DFT results

We ran r²SCAN + a Boltzmann size-effect model on MnP-type PdSi in Pnma ((110) top surface, current in that plane and perpendicular to [001], single crystal with fully diffuse surfaces) (remark: not checked against measurements; its bulk resistivity comes from a calculation that missed its lab check) and found that its 295 K resistivity of a square nanowire, 5 nm × 5 nm cross-section is 35.6 μΩ·cm, its 295 K resistivity of a square nanowire, 10 nm × 10 nm cross-section is 24.0 μΩ·cm and its 295 K resistivity of a square nanowire, 20 nm × 20 nm cross-section is 18.4 μΩ·cm.
When Heusler Ni2HfAl in Fm-3m ((001) top surface, current in that plane and perpendicular to [110], single crystal with fully diffuse surfaces) is calculated with r²SCAN + a Boltzmann size-effect model (remark: not checked against measurements; its bulk resistivity comes from a calculation that missed its lab check), the 295 K resistivity of a square nanowire, 5 nm × 5 nm cross-section is 59.2 μΩ·cm, the 295 K resistivity of a square nanowire, 10 nm × 10 nm cross-section is 48.2 μΩ·cm and the 295 K resistivity of a square nanowire, 20 nm × 20 nm cross-section is 43.1 μΩ·cm.
When tetragonal Mo5Si3 in I4/mcm ((100) top surface, current along [001], single crystal with fully diffuse surfaces) is calculated with r²SCAN + a Boltzmann size-effect model (remark: not checked against measurements; its bulk resistivity comes from a calculation that missed its lab check), the 295 K resistivity of a square nanowire, 5 nm × 5 nm cross-section is 81.6 μΩ·cm, the 295 K resistivity of a square nanowire, 10 nm × 10 nm cross-section is 64.2 μΩ·cm and the 295 K resistivity of a square nanowire, 20 nm × 20 nm cross-section is 55.8 μΩ·cm.
When CaCu4In in F-43m, cubic (averaged over orientations, single crystal with fully diffuse surfaces) is calculated with r²SCAN+SOC + a Boltzmann size-effect model (remark: not checked against measurements; its bulk resistivity comes from a calculation that missed its lab check), the 295 K resistivity of a square nanowire, 5 nm × 5 nm cross-section is 39.3 μΩ·cm, the 295 K resistivity of a square nanowire, 10 nm × 10 nm cross-section is 26.7 μΩ·cm, the 295 K resistivity of a square nanowire, 20 nm × 20 nm cross-section is 20.4 μΩ·cm and the 295 K resistivity of a square nanowire, 50 nm × 50 nm cross-section is 16.7 μΩ·cm.
When BNi4Y in P6/mmm, hexagonal ((10-11) top surface, current along [-12-10], single crystal with fully diffuse surfaces) is calculated with r²SCAN + a Boltzmann size-effect model (remark: not checked against measurements; its bulk resistivity comes from a calculation that missed its lab check), the 295 K resistivity of a square nanowire, 5 nm × 5 nm cross-section is 68.2 μΩ·cm, the 295 K resistivity of a square nanowire, 10 nm × 10 nm cross-section is 48.9 μΩ·cm and the 295 K resistivity of a square nanowire, 20 nm × 20 nm cross-section is 38.7 μΩ·cm.
When NiSbZn in F-43m, cubic (averaged over orientations, single crystal with fully diffuse surfaces) is calculated with r²SCAN + a Boltzmann size-effect model (remark: not checked against measurements; its bulk resistivity comes from a calculation that missed its lab check), the 295 K resistivity of a square nanowire, 5 nm × 5 nm cross-section is 27.0 μΩ·cm, the 295 K resistivity of a square nanowire, 10 nm × 10 nm cross-section is 17.3 μΩ·cm, the 295 K resistivity of a square nanowire, 20 nm × 20 nm cross-section is 12.3 μΩ·cm and the 295 K resistivity of a square nanowire, 50 nm × 50 nm cross-section is 9.41 μΩ·cm.
When OsAl in Pm-3m (averaged over orientations, single crystal with fully diffuse surfaces) is calculated with RPBE + a Boltzmann size-effect model (remark: not checked against measurements; its bulk resistivity comes from a calculation that missed its lab check), the 295 K resistivity of a square nanowire, 5 nm × 5 nm cross-section is 18.6 μΩ·cm, the 295 K resistivity of a square nanowire, 10 nm × 10 nm cross-section is 12.6 μΩ·cm, the 295 K resistivity of a square nanowire, 20 nm × 20 nm cross-section is 9.65 μΩ·cm and the 295 K resistivity of a square nanowire, 50 nm × 50 nm cross-section is 7.97 μΩ·cm.
We ran r²SCAN + a Boltzmann size-effect model on η2-AlCu ((111) top surface, current along [1-10], single crystal with fully diffuse surfaces) (remark: not checked against measurements; its bulk resistivity comes from a calculation that missed its lab check) and found that its 295 K resistivity of a square nanowire, 5 nm × 5 nm cross-section is 34.7 μΩ·cm, its 295 K resistivity of a square nanowire, 10 nm × 10 nm cross-section is 20.6 μΩ·cm and its 295 K resistivity of a square nanowire, 20 nm × 20 nm cross-section is 13.1 μΩ·cm.
We ran r²SCAN + a Boltzmann size-effect model on rocksalt NZr ((001) top surface, current along [110], single crystal with fully diffuse surfaces) (remark: not checked against measurements; its bulk resistivity comes from a calculation that missed its lab check; the phonons aren't converged) and found that its 295 K resistivity of a square nanowire, 5 nm × 5 nm cross-section is 27.3 μΩ·cm, its 295 K resistivity of a square nanowire, 10 nm × 10 nm cross-section is 20.4 μΩ·cm and its 295 K resistivity of a square nanowire, 20 nm × 20 nm cross-section is 17.1 μΩ·cm.
We ran r²SCAN + a Boltzmann size-effect model on H-phase AlNTi2 ((10-10) top surface, current in that plane and perpendicular to [-12-10], single crystal with fully diffuse surfaces) (remark: not checked against measurements; its bulk resistivity comes from a calculation that missed its lab check) and found that its 295 K resistivity of a square nanowire, 5 nm × 5 nm cross-section is 40.7 μΩ·cm, its 295 K resistivity of a square nanowire, 10 nm × 10 nm cross-section is 33.1 μΩ·cm and its 295 K resistivity of a square nanowire, 20 nm × 20 nm cross-section is 28.7 μΩ·cm.
When fluorite-type PtGa2 in Fm-3m (averaged over orientations, single crystal with fully diffuse surfaces) is calculated with RPBE + a Boltzmann size-effect model (remark: not checked against measurements; its bulk resistivity comes from a calculation that missed its lab check), the 295 K resistivity of a square nanowire, 5 nm × 5 nm cross-section is 29.9 μΩ·cm, the 295 K resistivity of a square nanowire, 10 nm × 10 nm cross-section is 21.5 μΩ·cm, the 295 K resistivity of a square nanowire, 20 nm × 20 nm cross-section is 17.4 μΩ·cm and the 295 K resistivity of a square nanowire, 50 nm × 50 nm cross-section is 15.1 μΩ·cm.
When Ta2Si in I4/mcm ((111) top surface, current along [10-1], single crystal with fully diffuse surfaces) is calculated with r²SCAN + a Boltzmann size-effect model (remark: not checked against measurements; its bulk resistivity comes from a calculation that missed its lab check), the 295 K resistivity of a square nanowire, 5 nm × 5 nm cross-section is 70.5 μΩ·cm, the 295 K resistivity of a square nanowire, 10 nm × 10 nm cross-section is 53.2 μΩ·cm and the 295 K resistivity of a square nanowire, 20 nm × 20 nm cross-section is 44.6 μΩ·cm.
When δ-Ni2Si (averaged over orientations, single crystal with fully diffuse surfaces) is calculated with r²SCAN + a Boltzmann size-effect model (remark: not checked against measurements; its bulk resistivity comes from a calculation that missed its lab check), the 295 K resistivity of a square nanowire, 5 nm × 5 nm cross-section is 41.8 μΩ·cm, the 295 K resistivity of a square nanowire, 10 nm × 10 nm cross-section is 29.7 μΩ·cm, the 295 K resistivity of a square nanowire, 20 nm × 20 nm cross-section is 23.7 μΩ·cm and the 295 K resistivity of a square nanowire, 50 nm × 50 nm cross-section is 20.2 μΩ·cm.
We ran r²SCAN + a Boltzmann size-effect model on AlCu3 in Pmmn, orthorhombic ((111) top surface, current in that plane and perpendicular to [10-1], single crystal with fully diffuse surfaces, with the a axis shorter than b) (remark: not checked against measurements; its bulk resistivity comes from a calculation that missed its lab check) and found that its 295 K resistivity of a square nanowire, 5 nm × 5 nm cross-section is 23.3 μΩ·cm, its 295 K resistivity of a square nanowire, 10 nm × 10 nm cross-section is 14.2 μΩ·cm and its 295 K resistivity of a square nanowire, 20 nm × 20 nm cross-section is 9.45 μΩ·cm.
When FeB-type HfSi (averaged over orientations, single crystal with fully diffuse surfaces) is calculated with RPBE + a Boltzmann size-effect model (remark: not checked against measurements; its bulk resistivity comes from a calculation that missed its lab check), the 295 K resistivity of a square nanowire, 5 nm × 5 nm cross-section is 82.3 μΩ·cm, the 295 K resistivity of a square nanowire, 10 nm × 10 nm cross-section is 51.3 μΩ·cm, the 295 K resistivity of a square nanowire, 20 nm × 20 nm cross-section is 35.5 μΩ·cm and the 295 K resistivity of a square nanowire, 50 nm × 50 nm cross-section is 26.0 μΩ·cm.
When L10 NiZn (averaged over orientations, single crystal with fully diffuse surfaces) is calculated with r²SCAN + a Boltzmann size-effect model (remark: not checked against measurements; its bulk resistivity comes from a calculation that missed its lab check), the 295 K resistivity of a square nanowire, 5 nm × 5 nm cross-section is 26.7 μΩ·cm, the 295 K resistivity of a square nanowire, 10 nm × 10 nm cross-section is 15.4 μΩ·cm, the 295 K resistivity of a square nanowire, 20 nm × 20 nm cross-section is 9.67 μΩ·cm and the 295 K resistivity of a square nanowire, 50 nm × 50 nm cross-section is 6.20 μΩ·cm.
When BeTa2 in I4/mcm, tetragonal ((110) top surface, current along [001], single crystal with fully diffuse surfaces) is calculated with r²SCAN + a Boltzmann size-effect model (remark: not checked against measurements; its bulk resistivity comes from a calculation that missed its lab check), the 295 K resistivity of a square nanowire, 5 nm × 5 nm cross-section is 35.4 μΩ·cm, the 295 K resistivity of a square nanowire, 10 nm × 10 nm cross-section is 29.0 μΩ·cm and the 295 K resistivity of a square nanowire, 20 nm × 20 nm cross-section is 25.7 μΩ·cm.
We ran RPBE + a Boltzmann size-effect model on Al in Fm-3m, cubic (averaged over orientations, single crystal with fully diffuse surfaces) (remark: not checked against measurements) and found that its 295 K resistivity of a square nanowire, 5 nm × 5 nm cross-section is 12.3 μΩ·cm, its 295 K resistivity of a square nanowire, 10 nm × 10 nm cross-section is 7.46 μΩ·cm, its 295 K resistivity of a square nanowire, 20 nm × 20 nm cross-section is 4.96 μΩ·cm and its 295 K resistivity of a square nanowire, 50 nm × 50 nm cross-section is 3.45 μΩ·cm.
When Heusler AgAuZn2 ((110) top surface, current in that plane and perpendicular to [1-10], single crystal with fully diffuse surfaces) is calculated with r²SCAN + a Boltzmann size-effect model (remark: not checked against measurements; its bulk resistivity comes from a calculation that missed its lab check), the 295 K resistivity of a square nanowire, 5 nm × 5 nm cross-section is 23.0 μΩ·cm, the 295 K resistivity of a square nanowire, 10 nm × 10 nm cross-section is 14.8 μΩ·cm and the 295 K resistivity of a square nanowire, 20 nm × 20 nm cross-section is 10.6 μΩ·cm.
When Mg2Ni3Si Laves phase ((11-20) top surface, current along [1-10-1], single crystal with fully diffuse surfaces) is calculated with r²SCAN + a Boltzmann size-effect model (remark: not checked against measurements; its bulk resistivity comes from a calculation that missed its lab check), the 295 K resistivity of a square nanowire, 5 nm × 5 nm cross-section is 33.4 μΩ·cm, the 295 K resistivity of a square nanowire, 10 nm × 10 nm cross-section is 23.3 μΩ·cm and the 295 K resistivity of a square nanowire, 20 nm × 20 nm cross-section is 18.1 μΩ·cm.
When Ge2Ni2Y in I4/mmm, tetragonal ((101) top surface, current along [010], single crystal with fully diffuse surfaces) is calculated with r²SCAN + a Boltzmann size-effect model (remark: not checked against measurements; its bulk resistivity comes from a calculation that missed its lab check), the 295 K resistivity of a square nanowire, 5 nm × 5 nm cross-section is 58.1 μΩ·cm, the 295 K resistivity of a square nanowire, 10 nm × 10 nm cross-section is 43.7 μΩ·cm and the 295 K resistivity of a square nanowire, 20 nm × 20 nm cross-section is 36.2 μΩ·cm.
When LiPt in P-6m2, hexagonal ((11-20) top surface, current along [0001], single crystal with fully diffuse surfaces) is calculated with r²SCAN + a Boltzmann size-effect model (remark: not checked against measurements; its bulk resistivity comes from a calculation that missed its lab check), the 295 K resistivity of a square nanowire, 5 nm × 5 nm cross-section is 106 μΩ·cm, the 295 K resistivity of a square nanowire, 10 nm × 10 nm cross-section is 57.6 μΩ·cm and the 295 K resistivity of a square nanowire, 20 nm × 20 nm cross-section is 33.6 μΩ·cm.
We ran r²SCAN + a Boltzmann size-effect model on ε-Au3In ((010) top surface, current in that plane and perpendicular to [100], single crystal with fully diffuse surfaces, with the a axis shorter than b) (remark: not checked against measurements; its bulk resistivity comes from a calculation that missed its lab check) and found that its 295 K resistivity of a square nanowire, 5 nm × 5 nm cross-section is 31.9 μΩ·cm, its 295 K resistivity of a square nanowire, 10 nm × 10 nm cross-section is 22.8 μΩ·cm and its 295 K resistivity of a square nanowire, 20 nm × 20 nm cross-section is 17.7 μΩ·cm.
When δ-AuSn in P6_3/mmc, hexagonal ((11-20) top surface, current along [0001], single crystal with fully diffuse surfaces) is calculated with r²SCAN + a Boltzmann size-effect model (remark: not checked against measurements; its bulk resistivity comes from a calculation that missed its lab check), the 295 K resistivity of a square nanowire, 5 nm × 5 nm cross-section is 45.4 μΩ·cm, the 295 K resistivity of a square nanowire, 10 nm × 10 nm cross-section is 29.3 μΩ·cm and the 295 K resistivity of a square nanowire, 20 nm × 20 nm cross-section is 21.0 μΩ·cm.
When CRu3Sc in Pm-3m, cubic ((110) top surface, current along [001], single crystal with fully diffuse surfaces) is calculated with r²SCAN + a Boltzmann size-effect model (remark: not checked against measurements; its bulk resistivity comes from a calculation that missed its lab check), the 295 K resistivity of a square nanowire, 5 nm × 5 nm cross-section is 47.0 μΩ·cm, the 295 K resistivity of a square nanowire, 10 nm × 10 nm cross-section is 29.6 μΩ·cm and the 295 K resistivity of a square nanowire, 20 nm × 20 nm cross-section is 20.9 μΩ·cm.
When Cr3Si-type Mo3Sn ((001) top surface, current along [100], single crystal with fully diffuse surfaces) is calculated with r²SCAN + a Boltzmann size-effect model (remark: not checked against measurements; its bulk resistivity comes from a calculation that missed its lab check), the 295 K resistivity of a square nanowire, 5 nm × 5 nm cross-section is 37.5 μΩ·cm, the 295 K resistivity of a square nanowire, 10 nm × 10 nm cross-section is 27.2 μΩ·cm and the 295 K resistivity of a square nanowire, 20 nm × 20 nm cross-section is 22.1 μΩ·cm.
We ran r²SCAN + a Boltzmann size-effect model on CuS2 in Pnnm, orthorhombic ((110) top surface, current along [001], single crystal with fully diffuse surfaces) (remark: not checked against measurements; its bulk resistivity comes from a calculation that missed its lab check) and found that its 295 K resistivity of a square nanowire, 5 nm × 5 nm cross-section is 48.8 μΩ·cm, its 295 K resistivity of a square nanowire, 10 nm × 10 nm cross-section is 36.3 μΩ·cm and its 295 K resistivity of a square nanowire, 20 nm × 20 nm cross-section is 30.1 μΩ·cm.
We ran r²SCAN + a Boltzmann size-effect model on Al4Ca in I4/mmm, tetragonal ((111) top surface, current along [1-10], single crystal with fully diffuse surfaces) (remark: not checked against measurements; its bulk resistivity comes from a calculation that missed its lab check) and found that its 295 K resistivity of a square nanowire, 5 nm × 5 nm cross-section is 45.4 μΩ·cm, its 295 K resistivity of a square nanowire, 10 nm × 10 nm cross-section is 31.4 μΩ·cm and its 295 K resistivity of a square nanowire, 20 nm × 20 nm cross-section is 24.4 μΩ·cm.
When L12 Ir3Sc ((001) top surface, current along [100], single crystal with fully diffuse surfaces) is calculated with r²SCAN + a Boltzmann size-effect model (remark: not checked against measurements; its bulk resistivity comes from a calculation that missed its lab check), the 295 K resistivity of a square nanowire, 5 nm × 5 nm cross-section is 36.1 μΩ·cm, the 295 K resistivity of a square nanowire, 10 nm × 10 nm cross-section is 28.6 μΩ·cm and the 295 K resistivity of a square nanowire, 20 nm × 20 nm cross-section is 24.8 μΩ·cm.
When BaAg5 in P6/mmm (averaged over orientations, single crystal with fully diffuse surfaces) is calculated with PBEsol + a Boltzmann size-effect model (remark: not checked against measurements; its bulk resistivity comes from a calculation that missed its lab check), the 295 K resistivity of a square nanowire, 5 nm × 5 nm cross-section is 65.8 μΩ·cm, the 295 K resistivity of a square nanowire, 10 nm × 10 nm cross-section is 47.1 μΩ·cm, the 295 K resistivity of a square nanowire, 20 nm × 20 nm cross-section is 37.6 μΩ·cm and the 295 K resistivity of a square nanowire, 50 nm × 50 nm cross-section is 32.0 μΩ·cm.
When Ni2Si2Zr in I4/mmm, tetragonal (averaged over orientations, single crystal with fully diffuse surfaces) is calculated with RPBE + a Boltzmann size-effect model (remark: not checked against measurements; its bulk resistivity comes from a calculation that missed its lab check), the 295 K resistivity of a square nanowire, 5 nm × 5 nm cross-section is 35.4 μΩ·cm, the 295 K resistivity of a square nanowire, 10 nm × 10 nm cross-section is 24.8 μΩ·cm, the 295 K resistivity of a square nanowire, 20 nm × 20 nm cross-section is 19.4 μΩ·cm and the 295 K resistivity of a square nanowire, 50 nm × 50 nm cross-section is 16.3 μΩ·cm.
We ran r²SCAN + a Boltzmann size-effect model on PdIn in Pm-3m ((110) top surface, current in that plane and perpendicular to [001], single crystal with fully diffuse surfaces) (remark: not checked against measurements; its bulk resistivity comes from a calculation that missed its lab check) and found that its 295 K resistivity of a square nanowire, 5 nm × 5 nm cross-section is 29.7 μΩ·cm, its 295 K resistivity of a square nanowire, 10 nm × 10 nm cross-section is 19.6 μΩ·cm and its 295 K resistivity of a square nanowire, 20 nm × 20 nm cross-section is 14.6 μΩ·cm.